SnPb4Se4Te [Cm, monoclinic], (010) surface plane, 4.3 Å thick film by DFT (r2SCAN) -> γ_surf 0.2 J m⁻²
NaSi6 [Cmcm, orthorhombic] by hybrid DFT (HSE06) -> formation energy 0.1 eV/atom
potassium niobium oxide [Amm2, orthorhombic], As_O (6-fold site), sublattice concentration 1/18 by hybrid DFT (HSE06) -> calculated maximum gap around the Fermi energy 1.286 eV, calculated E_LUMO − E_HOMO 1.286 eV, M_tot per cell 1 μ_B, largest on-site spin moment 0.436 μ_B
Bi4Hf5 [I4/m, tetragonal] by DFT (PBEsol) -> formation energy -0.2 eV/atom
AgYCaS3 [P21/m, monoclinic] by DFT (PBEsol) -> electron band mass 0.41 m0
ScYCSe [R3m, rhombohedral], Sc_Y[0], relative to the pure elements, supercell of 64 atoms by DFT (PBEsol) -> ΔEf 0.1 eV
AlInAsSb [Pmn21, orthorhombic], As_Al[0], relative to the pure elements, supercell of 32 atoms by DFT (PBEsol) -> ΔEf 1.6 eV
AlPtRuMo5 [Pmm2, orthorhombic], Pd_Pt, sublattice concentration 1/4 by WC -> density of states within about 0.4 eV of the Fermi energy 0.629 states/eV per atom
AlIn4As2Sb3 [Imm2, orthorhombic] by DFT (LDA) (remark: doubtful: it includes the strain energy of another functional's geometry) -> formation energy -0.1 eV/atom
Fe5Pt3 [Cmmm], Cu substituting for Pt (next to 8 Fe and 4 Pt), 1 in 12 by DFT (r2SCAN) -> energy of substitution 0.6 eV
1:2 ordered perovskite barium magnesium tantalate, Mo_Ta, sublattice concentration 1/6 by hybrid DFT (HSE06) -> calculated maximum gap around the Fermi energy 2.110 eV, calculated E_LUMO − E_HOMO 1.782 eV, M_tot per cell 1 μ_B
In2Ni9La [P4/mbm, tetragonal] by PBEsol+DMFT -> highest long-lived on-site d-electron moment in the paramagnetic (PM) phase 0.213 μ_B, instantaneous d-shell moment (maximum over sites) 1.024 μ_B, ratio of the quasiparticle effective mass to the band mass 1.819
niobium metal [P63/mmc, hexagonal] by MS1 -> density of states within about 0.4 eV of the Fermi energy 0.839 states/eV per atom
ZrSnTe4 [Cmc21] by rev-vdW-DF2 (remark: doubtful: the gap is so narrow that the bands may be crossed or inverted) -> calculated VBM–CBM gap 0.1 eV
pentavanadium octasulfide [C2/m, monoclinic], Ni_S (site 2 of 3), sublattice concentration 1/16 by DFT (PBEsol) -> density of states within about 0.4 eV of the Fermi energy 0.717 states/eV per atom, spin polarisation near the Fermi level 13.25 %, M_tot per cell 2.535 μ_B, largest on-site spin moment 1.299 μ_B
Al2Pt2CoCrTi2 [P-4m2, tetragonal], Mn_Pt (site 1 of 2), sublattice concentration 1/8 by DFT (PBEsol) (remark: doubtful) -> energy of substitution 1.1 eV
MoW6Ta [Cmmm, orthorhombic], V_Mo[0], 32 atoms/cell by hybrid DFT (HSE06) -> density of states within about 0.4 eV of the Fermi energy 0.374 states/eV per atom
AlB2-type ZrB2 [P6/mmm], (10-11) surface, 12.9 Å film by DFT (r2SCAN) -> mean nearest-neighbor separation 2.032 Å, z_max − z_min of the slab's atomic positions 11.29 Å, minimum interatomic distance 1.775 Å
InPdTi [P-62m, hexagonal] by hybrid DFT (HSE06) (remark: doubtful: it includes the strain energy of another functional's geometry) -> formation energy -0.6 eV/atom
CuNi2 [I41/amd, tetragonal], (001) surface plane, 20.9 Å thick film by DFT (r2SCAN) -> mean nearest-neighbor separation 2.448 Å, z_max − z_min of the slab's atomic positions 19.31 Å, minimum interatomic distance 2.395 Å
La2PdO2 [I4/mmm], (100) surface, 9.9 Å film by DFT (PBEsol) -> WF 2.7 eV
LaIr2GeP [P4/nmm] by HISS+SOC -> density of states within about 0.2 eV of the Fermi energy 0.300 states/eV per atom
ScPt3Al2 [P63/mmc], (10-10) surface, 7.4 Å film by GAM (remark: doubtful: it includes the strain energy of another functional's geometry) -> γ_surf 2.0 J m⁻²
Zn5MgHg2Cd2Se10 [Pm, monoclinic] by hybrid DFT (HSE06) (remark: doubtful) -> extinction coefficient at 589 nm 0.279
Al3CoRu2 [P-3m1, trigonal], (11-20) surface plane, 10.4 Å thick film by MACE-MPA-0 (machine-learned potential) -> γ_surf 2.3 J m⁻²
spinel Rh2CdO4, Rh_Cd[0], 28 atoms/cell by HSEsol -> calculated maximum gap around the Fermi energy 2.095 eV, calculated E_LUMO − E_HOMO 2.095 eV, M_tot per cell 3 μ_B, largest on-site spin moment 2.204 μ_B
Mo4WSi3 [I4/mcm, tetragonal] by DFT (r2SCAN) -> a 9.624 Å, c-axis length 4.930 Å, crystallographic density Dx 9.484 g/cm³, mean nearest-neighbor separation 2.508 Å, minimum interatomic distance 2.465 Å
CoCaO2 [Cmmm, orthorhombic] by hybrid DFT (HSE06) -> calculated VBM–CBM gap 2.7 eV
NbZrCN [Pmm2, orthorhombic], V_Zr[0] (next to 2 C and 4 N), 32 atoms/cell by DFT (PBEsol) -> density of states within about 0.4 eV of the Fermi energy 0.332 states/eV per atom
YScIn2N4 [P21/m], neutral N vacancy (next to 2 In, 2 Sc and 2 Y), 32-atom cell by r2SCAN+D3(BJ) -> calculated maximum gap around the Fermi energy 0.234 eV, calculated E_LUMO − E_HOMO 0.000 eV
Zr8N2O3 [C2/m], (110) surface, 16.4 Å film by DFT (PBEsol) -> γ_surf 2.1 J m⁻²
Sc2SnTe4 [F222, orthorhombic] by DFT (r2SCAN) -> V/N 31 Å3/atom